First-principles data

[DFT-PBE] SnSiGe2 in #156: unit-cell parameter a = 4.158 Å, c-axis length = 13.77 Å
[DFT-PBEsol] NaLiY2S4 in C2/m: unit-cell parameter a = 12.85 Å, b-axis length = 3.901 Å, c-axis length = 6.760 Å, angle β between the conventional lattice vectors a and c = 99.93 degrees
[DFT-PBEsol] 24R-SiC in R3m: unit-cell parameter a = 3.079 Å, c-axis length = 60.41 Å [measured: a = 3.073, c = 52.78 Å (21R, 300 K)]
[r2SCAN+D3(BJ)] MoW3S4Se4 in #6: unit-cell parameter a = 5.599 Å, b-axis length = 3.232 Å, c-axis length = 12.75 Å
[DFT-PBEsol] SnZrBa2O6 in #123: unit-cell parameter a = 4.175 Å, c-axis length = 8.278 Å
[DFT-PBE] BC2N in Pmm2: unit-cell parameter a = 2.538 Å, b-axis length = 2.566 Å, c-axis length = 3.645 Å
[DFT-PBE] Ti3HfO8 in #115: unit-cell parameter a = 3.853 Å, c-axis length = 9.927 Å
[DFT-PBEsol] Al4GaP5 in #82, Ge substitutional on P (next to 4 Al), substituted fraction x = 1/15: unit-cell parameter a = 8.690 Å, c-axis length = 5.459 Å, average bond length at the dopant site (4 nearest neighbors) = 2.435 Å, per-atom volume change ΔV/V0 = 1.032 %